DFT results

Crystal	Case	Theory	Remark	Result
monoclinic HfO2(-111) with hydroxyl coverages of 2.3 OH/nm² (terminal) and 2.3 OH/nm² (bridging)	reaction O-H* + Hf(NEtMe)4 → O-Hf(NEtMe)3* + HNEtMe (first ligand exchange), 1.31 nm² cell	ωB97M-V//r2SCAN+rVV10	not checked against measurements	binding energy before reaction (negative if bound) -2.91 eV; reaction energy from separated reactants to separated products -3.47 eV; reaction energy from separated reactants to separated products, best site found -3.53 eV; reaction energy to the adsorbed product state, referenced to the separated reactants, before desorption -3.50 eV
NH2- and H-covered AlN(10-10), each outermost Al bearing one NH2 and each outermost N one H	reaction N-H* + AlMe2Cl → N-AlMeCl* + CH4 (first ligand exchange), 0.93 nm² cell	HSE06-D3(BJ)//r2SCAN+rVV10	not checked against measurements	binding energy before reaction (negative if bound) -1.93 eV; reaction energy from separated reactants to separated products -2.73 eV; reaction energy from separated reactants to separated products, best site found -3.02 eV; reaction energy to the adsorbed product state, referenced to the separated reactants, before desorption -2.86 eV; E_des (product) 0.13 eV
clean Si(001)-(2×1) surface with one C substituted just below the reaction site	reaction GeH4(g) → GeH3* + H* (dissociative adsorption) at the two atoms of one dimer (bare Si and bare Si), 2.36 nm² cell	r2SCAN+rVV10	not checked against measurements	binding energy before reaction (negative if bound) -0.40 eV; reaction energy from separated reactants to product -2.55 eV
hydroxylated α-Al2O3(0001), with 15.3 bridging OH per nm²	reaction O-H* + SiH3(NiPr2) → O-SiH3* + HNiPr2 (first ligand exchange), 1.37 nm² cell	RPBE//r2SCAN+rVV10	not checked against measurements	binding energy before reaction (negative if bound) 0.50 eV; reaction energy from separated reactants to separated products -0.29 eV; reaction energy from separated reactants to separated products, best site found -0.52 eV; reaction energy to the adsorbed product state, referenced to the separated reactants, before desorption 0.14 eV; E_des (product) -0.43 eV
Si(110) surface covered with adsorbed chlorine	reaction H2(g) + Cl* → H* + HCl(g) (exchange with a surface group; the two bonds swap partners) at a surface Si atom, 1.25 nm² cell	ωB97M-V//r2SCAN+rVV10 with a CCSD(T) cluster correction	not checked against measurements; includes the strain of a crowded layer	binding energy before reaction (negative if bound) -0.05 eV; reaction energy from separated reactants to separated products 0.28 eV; reaction energy to the adsorbed product state, referenced to the separated reactants, before desorption 0.06 eV; E_des (product) 0.22 eV
α-cristobalite SiO2(101) with single silanols (one OH per surface Si) at 4.9 per nm²	reaction O-H* + Si2Cl6 → O-Si(SiCl3)Cl2* + HCl (first ligand exchange; SiCl3 = trichlorosilyl), 1.63 nm² cell	ωB97M-V//r2SCAN+rVV10	not checked against measurements	binding energy before reaction (negative if bound) -0.66 eV; reaction energy from separated reactants to separated products -0.64 eV; reaction energy to the adsorbed product state, referenced to the separated reactants, before desorption -0.83 eV; E_des (product) 0.19 eV
bare (001) face of GaAs with the β-type centered (4×4) reconstruction	reaction Zn(C2H5)2(g) → ZnC2H5* + C2H5* (dissociative adsorption) at the two atoms of one dimer (bare As and bare As), the dimer is the middle one of its block, 1.28 nm² cell	r2SCAN+rVV10	not checked against measurements	binding energy before reaction (negative if bound) -0.62 eV
clean (11-20) GaN	reaction AlCl3(g) → AlCl2* + Cl* (dissociative adsorption; AlCl2 goes to the N atom and Cl to the Ga atom) at two bonded surface atoms (bare Ga and bare N), 1.14 nm² cell	HSE06-D3(BJ)//r2SCAN+rVV10	not checked against measurements	initial-state adsorption energy ΔE_ads (negative if energetically favourable) -3.69 eV; reaction energy ΔE (separated reactants → product) -2.24 eV
Si0.5Ge0.5(100)-(2×1), with one H on each dimer atom	reaction Si-H* + GaMe3 → Si-GaMe2* + CH4 (ligand exchange on a hydrogen-ended surface), 1.22 nm² cell	r2SCAN+rVV10	not checked against measurements; one random arrangement of the alloy	binding energy before reaction (negative if bound) -0.49 eV; reaction energy from separated reactants to separated products -0.95 eV; reaction energy to the adsorbed product state, referenced to the separated reactants, before desorption -1.13 eV; E_des (product) 0.18 eV
β-Si3N4(0001) with surface group densities of 6.0 nm⁻² for NH2 and 6.0 nm⁻² for NH	etch step (*N)2(*NH)Si(CH3) + H2O(g) → (*N)2Si(CH3)(OH)···*NH2 (H2O adding across the Si-N back bond (to *NH)), 1.50 nm² cell	r2SCAN+rVV10	not checked against measurements	binding energy of the reactant to the surface (negative if bound) -0.56 eV; product energy relative to the separated reactants 1.08 eV
rutile SnO2(110), hydroxylated with 4.7 terminal OH/nm² and 4.7 bridging OH/nm²	reaction O-H* + GaMe3 → O-GaMe2* + CH4 (first ligand exchange), 1.29 nm² cell	rev-vdW-DF2//r2SCAN+rVV10	not checked against measurements; sensitive to the slab's thickness	binding energy before reaction (negative if bound) -0.65 eV; reaction energy from separated reactants to separated products -1.81 eV; reaction energy to the adsorbed product state, referenced to the separated reactants, before desorption -1.98 eV; E_des (product) 0.17 eV
fluorinated ZnO(10-10) in the wurtzite structure, 11.9×10¹⁴ F/cm²	ligand transfer F* + Hhfac → hfac* + HF, which hands hfac to a top Zn atom (originally bonded to 4 F and 1 O), 1.34 nm² cell	HSE06-D3(BJ)//r2SCAN+rVV10	not checked against measurements; the surface is metastable, as it has a lower form	initial-state adsorption energy E_ads (negative values indicate binding) -0.69 eV; reaction energy from the separated reactants to the separated products -0.26 eV; reaction energy to the adsorbed products, referenced to the separated reactants, excluding desorption -0.51 eV; reaction energy of the product desorption step 0.25 eV
Ru(0001) with O adatoms occupying one in four hcp hollows in a (2×2) array	reaction NH3 → NH2* + H* (dissociative adsorption), 1.01 nm² cell	r2SCAN+rVV10	not checked against measurements	binding energy before reaction (negative if bound) -1.64 eV; reaction energy from separated reactants to product -0.47 eV; E(product, best site found) − E(separated reactants) -1.10 eV
Mo(110), with half a layer of O in threefold hollows (2×1)	reaction H2S → SH* + H* (dissociative adsorption), 1.12 nm² cell	rev-vdW-DF2//r2SCAN+rVV10	not checked against measurements	binding energy before reaction (negative if bound) -0.73 eV; reaction energy from separated reactants to product -1.20 eV; E(product, best site found) − E(separated reactants) -1.84 eV
hydroxylated MgO(111), with 13.1 bridging OH per nm²	reaction O-H* + MoO2Cl2 → O-MoO2Cl* + HCl (first ligand exchange), 0.91 nm² cell	r2SCAN+rVV10	not checked against measurements	binding energy before reaction (negative if bound) -1.26 eV; reaction energy from separated reactants to separated products -1.16 eV; reaction energy from separated reactants to separated products, best site found -1.41 eV; reaction energy to the adsorbed product state, referenced to the separated reactants, before desorption -1.61 eV; E_des (product) 0.46 eV
hydroxylated hexagonal La2O3(0001) surface with 10.0 OH/nm²	reaction O-Hf(NMe2)3* + H2O → O-Hf(NMe2)2(OH)* + HNMe2 (co-reactant's ligand exchange; following O-H* + Hf(NMe2)4 → O-Hf(NMe2)3* + HNMe2; the grafted Hf is bonded to one O and two OH of the surface), 1.20 nm² cell	ωB97M-V//r2SCAN+rVV10	not checked against measurements	binding energy before reaction (negative if bound) -0.87 eV; reaction energy from separated reactants to separated products -0.67 eV; reaction energy to the adsorbed product state, referenced to the separated reactants, before desorption -0.77 eV; E_des (product) 0.09 eV
clean InP(001)-2×4 with mixed dimers	reaction H2S(g) → SH* + H* (dissociative adsorption; SH goes to the In atom and H to the P atom) at the two atoms of one dimer (bare In and bare P), 2.77 nm² cell	rev-vdW-DF2//r2SCAN+rVV10	not checked against measurements	binding energy before reaction (negative if bound) -0.46 eV; reaction energy from separated reactants to product -0.98 eV
otherwise H-terminated Ge(001)-(2×1)	reaction Si2H6(g) → Si2H5* + H* (dissociative adsorption) at the two atoms of one dimer (bare Ge and bare Ge), 2.56 nm² cell	RPBE//r2SCAN+rVV10	not checked against measurements	binding energy before reaction (negative if bound) 0.27 eV; reaction energy from separated reactants to product -0.89 eV